Calculated properties

We ran DFT-HSE06 on C8H16MnN6O8 (space group P21/c) and found that its calculated band gap is 4.71 eV.
We ran DFT-HSE06 on Li4ZnSe3 (space group Cc, monoclinic) and found that its calculated band gap is 2.95 eV.